First-principles data

Ta₃N₅ (amorphous), one N2 molecule by rev-vdW-DF2 on r²SCAN+rVV10 geometries (remark: not checked against measurements; a learned potential made the glass; for the intact gas, which may also react with the glass) -> solution energy at the lowest site (from the free gas, negative if bound, median over 5 cells) 1.26 eV
SnO₂ (amorphous), one Ne atom by r²SCAN on r²SCAN+rVV10 geometries (remark: not checked against measurements; a learned potential made the glass) -> solution energy at the lowest site (from the free gas, negative if bound, median over 5 cells) 0.65 eV
Y₂Si₂O₇ (amorphous), one Kr atom by r²SCAN on r²SCAN+rVV10 geometries (remark: not checked against measurements; a learned potential made the glass) -> solution energy at the lowest site (from the free gas, negative if bound, median over 5 cells) 1.21 eV
GeSe₂ (amorphous), one Kr atom by PBE0-D3(BJ) on r²SCAN+rVV10 geometries (remark: not checked against measurements; a learned potential made the glass; in some cells counted from a lower form of the glass) -> solution energy at the lowest site (from the free gas, negative if bound, median over 5 cells) -0.22 eV
amorphous GeO2, one H2 molecule by PBE0-D3(BJ) on r²SCAN+rVV10 geometries (remark: not checked against measurements; a learned potential made the glass) -> solution energy at the lowest site (from the free gas, negative if bound, median over 5 cells) -0.14 eV
ZrSiO₄ (amorphous), one H2O molecule by PBE0-D3(BJ) on r²SCAN+rVV10 geometries (remark: not checked against measurements; a learned potential made the glass; for the intact gas, which may also react with the glass) -> solution energy at the lowest site (from the free gas, negative if bound, median over 5 cells) -1.24 eV
GeSe (amorphous), one Ar atom by r²SCAN on r²SCAN+rVV10 geometries (remark: not checked against measurements; a learned potential made the glass) -> solution energy at the lowest site (from the free gas, negative if bound, median over 5 cells) 0.41 eV
GeS₂ (amorphous), one HF molecule by rev-vdW-DF2 on r²SCAN+rVV10 geometries (remark: not checked against measurements; a learned potential made the glass) -> solution energy at the lowest site (from the free gas, negative if bound, median over 5 cells) -0.43 eV
Hf₂Si₂O₅N₂ (amorphous), one triplet O2 molecule by r²SCAN on r²SCAN+rVV10 geometries (remark: not checked against measurements; a learned potential made the glass; the search can miss sites where the gas takes an electron or reacts; in some cells the gas is partly an ion, which semilocal DFT favours, or some of the gas's spin passes to the glass) -> solution energy at the lowest site (from the free gas, negative if bound, median over 5 cells) 0.33 eV
Na₂Si₂O₅ (amorphous), one Ar atom by rev-vdW-DF2 on r²SCAN+rVV10 geometries (remark: not checked against measurements; a learned potential made the glass) -> solution energy at the lowest site (from the free gas, negative if bound, median over 5 cells) 0.20 eV
HfAl₂O₅ (amorphous), one Kr atom by rev-vdW-DF2 on r²SCAN+rVV10 geometries (remark: not checked against measurements; a learned potential made the glass; in some cells counted from a lower form of the glass) -> solution energy at the lowest site (from the free gas, negative if bound, median over 5 cells) 1.94 eV
amorphous InGaZnO4, one Ne atom by PBE0-D3(BJ) on r²SCAN+rVV10 geometries (remark: not checked against measurements; a learned potential made the glass) -> solution energy at the lowest site (from the free gas, negative if bound, median over 5 cells) 0.63 eV